First-principles data

## Hf3Zr2Nb2N7 [R3m], substitutional Sn on the Hf site (SnHf) (site 2 of 3), 11.1% Sn doping
DFT-r2SCAN results
remark: doubtful: the cells may differ in a second way, such as a distortion that only some of them made, so their differences needn't come from the stated change
density of states within about 0.4 eV of the Fermi level: 0.314 states/eV per atom

## Mg3HfZr12 [P4/mmm], neutral Mg-on-Zr antisite (site 5 of 5), 32-atom cell, from the pure elements
DFT-HSE06 results
remark: doubtful: it includes the strain energy of another functional's geometry
defect formation energy: 0.4 eV

## D022 NbAl3 [I4/mmm], (100) surface, 9.6 Å film
DFT-PBEsol results
density of states within about 0.2 eV of the Fermi level: 0.466 states/eV per atom

## Y4P3Se [I4/mmm]
r2SCAN+SOC results
density of states within about 0.4 eV of the Fermi level: 0.220 states/eV per atom

## Na2H4AlO4Cl [P4/nmm], neutral Cl interstitial, 48-atom cell, from the pure elements
PBEsol+D3(BJ) results
remark: doubtful: it includes the strain energy of another functional's geometry
defect formation energy: 1.6 eV

## MgPtAgGa (110) [F-43m], 4.5 Å thick
r2SCAN+SOC results
remark: doubtful
density of states within about 0.2 eV of the Fermi level: 0.511 states/eV per atom

## SrAlO3 [Pm-3m]
rSCAN results
density of states within about 0.4 eV of the Fermi level: 0.708 states/eV per atom

## Ti5CuAl4 [P4/mmm], (101) surface, 11.1 Å film
DFT-HSE06 results
remark: doubtful: it includes the strain energy of another functional's geometry
surface energy: 2.3 J/m²